Calculated properties

crystal  space group  system  functional  remark  result
Ba3FeSbO7  #107  -  r²SCAN+U and HSE06  signs depend on the cell's orientation  piezoelectric stress coefficient (e15) -0.32 C/m²; piezoelectric stress coefficient (e31) -0.18 C/m²; piezoelectric stress coefficient (e33) -1.07 C/m²
wurtsalt ZnZrN2  -  holes in the valence band  HSE06 + SOC  -  Seebeck coefficient at 900 K (doping 1e+18 per cm³) 687 μV/K; Seebeck coefficient at 900 K (doping 1e+19 per cm³) 490 μV/K; Seebeck coefficient at 900 K (doping 1e+20 per cm³) 298 μV/K; Seebeck coefficient at 900 K (doping 1e+21 per cm³) 152 μV/K
La2MgVO6  #148  -  r²SCAN+U  -  energy above hull 0.0 meV/atom; density 6.26 g/cm³
Y3Mg7Ru  P63/mmc  -  r²SCAN  -  mean phonon frequency (Y) 121 cm-1; mean phonon frequency (Mg) 179 cm-1; mean phonon frequency (Ru) 139 cm-1